α-cristobalite SiO$_{2}$(101) slab with single (Q3) silanols at a coverage of 4.9 nm⁻², O atom (in C6H20HfN3O3Zr; bonded to Hf and Zr) of the adsorbed product of the step Hf-O-H* + Zr(NMe2)4 → Hf-O-Zr(NMe2)3* + HNMe2 (earlier: HfCl4 binds at O-H and loses Cl as HCl, then H2O replaces the grafted group's Cl with OH, releasing HCl (three times)), 0.61 nm⁻² coverage
functional: r2SCAN ΔSCF on r2SCAN+rVV10 geometries
remark: not checked against measurements; the product may have lower forms
core-level O 1s binding-energy shift (relative to O bonded to 2 H in gaseous H2O): -4.42 eV
initial-state part of the O 1s shift (relative to O bonded to 2 H in gaseous H2O): -0.65 eV
final-state (screening) part of the O 1s shift (relative to O bonded to 2 H in gaseous H2O): -3.77 eV

amorphous InGaZnO$_{4}$, O atom (of a hydroxyl; neighbours Ga at 1.95 Å (which has 4 O), Ga at 1.95 Å (5 O); H at 0.976 Å; 0.98 Å from the defect) at interstitial H (charge -1; as a hydroxyl; nearest metals Ga at 2.4 Å, Ga at 2.5 Å, Zn at 2.8 Å, Ga at 2.9 Å and Ga at 3.1 Å)
functional: r2SCAN ΔSCF
remark: a learned potential made the glass; metals trap two of the electrons, and in HSE06 such forms are almost never as stable as charge +1; without the cell's charged background, about 0.2 eV higher per unit of positive charge
core-level O 1s binding-energy shift (relative to its element's mean in the defect-free film): 2.18 eV

amorphous In-Zn-O with In:Zn = 1:3, O atom (of a hydroxyl; neighbours Zn at 2.08 Å (which has 4 O), Zn at 2.09 Å (4 O), In at 2.32 Å (5 O); H at 0.974 Å; 0.97 Å from the defect) at an O vacancy holding two H (charge +2; as one H on metal and a hydroxyl; the missing O was bonded to 3 In and 1 Zn; nearest metals Zn at 2.1 Å, In at 2.1 Å, In at 2.2 Å, In at 2.7 Å and Zn at 2.8 Å)
functional: r2SCAN ΔSCF
remark: a learned potential made the glass; without the cell's charged background, about 0.2 eV higher per unit of positive charge
core-level O 1s binding-energy shift (relative to its element's mean in the defect-free film): 1.56 eV

amorphous In-Ga-Zn oxide (In:Ga:Zn = 4:2:3), O atom (of a hydroxyl; neighbours Ga at 1.84 Å (which has 4 O), Zn at 1.93 Å (4 O); H at 1.039 Å; 1.04 Å from the defect) at interstitial H (charge -1; as a hydroxyl; nearest metals Ga at 2.2 Å, Zn at 2.2 Å, Ga at 2.5 Å, Zn at 2.6 Å and In at 3.1 Å)
functional: LAK ΔSCF on r2SCAN geometries
remark: a learned potential made the glass; metals trap two of the electrons, and in HSE06 such forms are almost never as stable as charge +1; includes a lasting rearrangement of the glass; without the cell's charged background, about 0.2 eV higher per unit of positive charge
core-level O 1s binding-energy shift (relative to its element's mean in the defect-free film): 0.62 eV

β-Si$_{3}$N$_{4}$ (0001) with surface densities of 6.0 nm⁻² for NH$_{2}$ and 6.0 nm⁻² for NH, O atom (in C4H10AlO; bonded to C and Al; accepting 3 H bonds from N) of the adsorbed product of the step N-H* + AlMe2(OiPr) → N-AlMe(OiPr)* + CH4, 0.67 nm⁻² coverage
functional: r2SCAN ΔSCF on r2SCAN+rVV10 geometries
remark: not checked against measurements; the product may have lower forms
core-level O 1s binding-energy shift (relative to O bonded to C and Al in gaseous AlMe2(OiPr)): -2.04 eV
initial-state part of the O 1s shift (relative to O bonded to C and Al in gaseous AlMe2(OiPr)): -0.85 eV
final-state (screening) part of the O 1s shift (relative to O bonded to C and Al in gaseous AlMe2(OiPr)): -1.19 eV

bare NiAl(110), O atom (bonded to H and O, and to Al of the surface) of intact adsorbed H2O2, coverage 1.08 per nm²
functional: RPBE ΔSCF on r2SCAN+rVV10 geometries
remark: not checked against measurements; at best metastable, as a reacted form is lower
core-level O 1s binding-energy shift (relative to O bonded to H and O in gaseous H2O2, after adding the adsorbate-free surface's work function): -3.01 eV

amorphous Al$_{2}$O$_{3}$ film on amorphous In$_{3}$GaZn$_{2}$O$_{8}$, O atom (bonded to 1 H at 0.98 Å, 1 Zn at 1.95 Å and 1 In at 2.15 Å; bonded to the added H; 1.5 Å into the amorphous In3GaZn2O8 from the interface) at an O vacancy with added 2 H (charge +3; spin moment 1 μB; 1.9 Å into the amorphous In3GaZn2O8 from the interface) in a stack
functional: HSE06 ΔSCF
remark: atoms' shifts narrowly missed their lab check; one small model of the interface; the mean of any spin-split line; includes a wider rearrangement of the stack; the passivant doesn't stay bonded at the defect
core-level O 1s binding-energy shift (relative to the same atom without the defect): 2.37 eV

interface model of monoclinic HfO$_{2}$(001) on a-SiO$_{2}$, O atom (bonded to 1 Si at 1.62 Å and 1 Hf at 1.98 Å with an angle of 139°; bonded to the added Hf; 2.4 Å into the amorphous SiO2 from the interface) at interstitial Hf (charge 0; 1.1 Å into the amorphous SiO2 from the interface) in a stack
functional: r2SCAN ΔSCF on HSE06 geometries
remark: atoms' shifts narrowly missed their lab check; one small model of the interface; includes a wider rearrangement of the stack; atoms move off their sites; includes this model's interface dipole
core-level O 1s binding-energy shift (relative to the mean line inside the monoclinic HfO2 without the defect): 0.12 eV

non-crystalline In–Ga–Zn oxide with [In]:[Ga]:[Zn] = 1:3:6, O atom (neighbours Ga at 1.87 Å (which has 4 O), Zn at 1.90 Å (4 O), Zn at 1.95 Å (4 O), Zn at 2.21 Å (4 O)), pristine, quenched model 3
functional: HSE06 ΔSCF on r2SCAN geometries
remark: not checked against measurements; a learned potential made the glass
core-level O 1s binding-energy shift (relative to its element's mean in the defect-free film): 0.17 eV

amorphous Al2O3 on amorphous InGaZn4O7, O atom (bonded to 1 Si at 1.65 Å, 1 Ga at 1.90 Å and 1 Zn at 2.17 Å; bonded to the added Si; 3.9 Å into the amorphous InGaZn4O7 from the interface) at Si on Zn's site with added H (charge +1; 2.6 Å into the amorphous InGaZn4O7 from the interface) in a stack
functional: r2SCAN ΔSCF on HSE06 geometries
remark: atoms' shifts narrowly missed their lab check; one small model of the interface; includes a wider rearrangement of the stack
core-level O 1s binding-energy shift (relative to the mean line inside the amorphous InGaZn4O7 without the defect): 1.98 eV

clean Ru(0001), O atom (in ClMoO2; bonded to Mo, and to Ru of the surface; one of 2 alike) of the adsorbed product of the step MoO2Cl2 → MoO2Cl* + Cl*, 0.99 nm⁻² coverage
functional: RPBE ΔSCF on r2SCAN+rVV10 geometries
remark: not checked against measurements; the product may have lower forms
core-level O 1s binding-energy shift (relative to O bonded to Mo in gaseous MoO2Cl2, after adding the adsorbate-free surface's work function): -3.37 eV

HfO$_{2}$ on SiO$_{2}$/Si(001), added O atom (bonded to 1 H at 0.96 Å and 1 Si at 1.64 Å with an angle of 121°; 0.3 Å into the amorphous SiO2 from the Si/SiO2 interface at the channel's upper face) at a Si dangling bond (backed by two Si and one O) with added OH (charge 0; 0.2 Å into the amorphous SiO2 from the Si/SiO2 interface at the channel's upper face) in a stack
functional: r2SCAN ΔSCF on HSE06 geometries
remark: atoms' shifts narrowly missed their lab check; one small model of the interface
core-level O 1s binding-energy shift (relative to the mean line inside the amorphous SiO2 on the channel's upper face without the defect): -0.56 eV